DFT results

Calculations on RbSbO3 (Pn-3) with DFT-r2SCAN yield a magnetic moment of 0.00 μB per atom.

Calculations on RuAg4O5 (P-1, triclinic) with DFT-r2SCAN yield a theoretical minimum vertical gap between the valence and conduction bands of 0.35 eV.

With DFT-r2SCAN, we obtain for Mo4B (Pmmn) an E_form of -0.20 eV atom⁻¹.

Calculations on the (11-20) facet of Mn2Ti4Sc (R-3m, rhombohedral) with DFT-r2SCAN yield a surface energy per unit area of 1.72 J/m².

With r2SCAN with spin-orbit coupling in second variation, we obtain for Al2CoMn5Ta4 (Amm2, orthorhombic) an orbital magnetic moment of the most magnetic atom (r2SCAN) of -0.014 Bohr magnetons.

Calculations on Y2Fe3Si4 (Cmcm) with DFT-r2SCAN yield an E_form of -0.51 eV atom⁻¹.

Calculations on ZrSc2Y2P3 (P4/nmm, tetragonal) with r2SCAN+rVV10 yield a magnetic moment of 0.00 μB per atom.

With r2SCAN+rVV10, we obtain for AuYF6 (P4/mnc, tetragonal) a V/N of 14.2 Å^3/atom.

With DFT-r2SCAN, we obtain for Ta2O3 (R-3, rhombohedral) a shear modulus μ of 77 GPa and a modulus of elasticity of 199 GPa.

Calculations on ordered In0.5Al0.5Se (C2/c, monoclinic) with r2SCAN+rVV10 yield a mass density of 4.76 g/cm3, an E_hull (compound itself excluded from the hull) of 43 meV per atom and a cohesion energy of 3.74 eV atom⁻¹.

Calculations on Bi4OTe3IF3 (R-3m, rhombohedral) with DFT-HSE06 yield a theoretical minimum vertical gap between the valence and conduction bands of 2.22 eV and a theoretical energy gap including spin-orbit interaction of 1.23 eV.

With DFT-r2SCAN, we obtain for RuScSi (P-62m, hexagonal) a mass density of 6.28 g/cm3, an E_hull (compound itself excluded from the hull) of -89 meV per atom, a cohesion energy of 5.97 eV atom⁻¹ and a density of states at the Fermi level of 0.21 per eV per atom.

With r2SCAN+U, we obtain for CoO (C222_1, orthorhombic) a magnetization of 0.00 T and a magnetic energy difference ΔE = E_other − EFM (lowest-energy other order) of -53.8 meV per magnetic atom.

With DFT-r2SCAN, we obtain for Mo4Si (P-4m2, tetragonal) a V/N of 14.8 Å^3/atom.

With r2SCAN+U, we obtain for VOF (P21) a largest site-resolved magnetic moment of 1.48 Bohr magnetons, a magnetization of 0.00 T and a magnetic energy difference ΔE = E_other − EFM (lowest-energy other order) of -55 meV per magnetic atom.

With DFT-r2SCAN, we obtain for Sr4Ru2TeO12 (C2/m) (remark: with a gain too small to trust) a spin-spiral rotation angle per unit length of 184 ° per nm, a pitch length of the magnetic spiral of 20 Å and a departure from collinearity between the closest mutually rotated neighbouring moments in the spiral of 23 deg.

Calculations on the (101) surface of CoZn2Sn (P42/mnm) (no spin) with DFT-PBEsol yield a surface energy per unit area of 1.24 J/m².

With a photovoltaic cell's simulation (drift-diffusion, with HSE06's gap and AMSET on r2SCAN's bands), we obtain for Cu2BaS2 (I4_1/amd, tetragonal) (light: 405, lifetime: 1, gap: HSE06, bands: semilocal) a ηPV (405 nm laser illumination) of 58.7 %, an open-circuit photovoltage under laser excitation at 405 nm of 2.20 V, a zero-bias spectral responsivity (SR) at a laser wavelength of 405 nm of 321 mA/W and a fill factor under 405 nm laser illumination of 83 %.

With r2SCAN+rVV10, we obtain for the (0001) surface of K3Cu3P2 (R-3m) (remark: may be polar) a surface energy per unit area of 0.56 J/m².

Calculations on FeZrO4 (P1) with r2SCAN+U yield a theoretical energy band gap of 0.80 eV.

Calculations on Ga2CuMn4Hf2C3 (Cmcm, orthorhombic) (double counting: fixed, bands: r2scan, kelvin: 600) with r2SCAN+DMFT at 600 K with a fixed double counting, paramagnetic yield an Eg (DMFT, paramagnetic) of 0.0 eV, a largest long-time local moment (z component, paramagnetic DMFT) of 0.60 Bohr magnetons and a largest equal-time local moment along one axis in DMFT of 2.02 Bohr magnetons.

Calculations on ReTiBiKO6 (R3m, rhombohedral) with DFT-HSE06 yield a V/N of 12.8 Å^3/atom.

With DFT-r2SCAN, we obtain for IrPt2O6 (Pbcn, orthorhombic) a largest site-resolved magnetic moment of 0.31 Bohr magnetons, a magnetization of 0.00 T and a magnetic energy difference ΔE = E_other − EFM (lowest-energy other order) of -9 meV per magnetic atom.

Calculations on MoZrBa2O6 (P4/mmm, tetragonal) with r2SCAN+U (remark: the magnetic order is undecided) yield a largest site-resolved magnetic moment of 1.17 Bohr magnetons, a magnetization of 0.00 T and a spin polarization ratio at the Fermi energy (absolute value) of 0.00 %.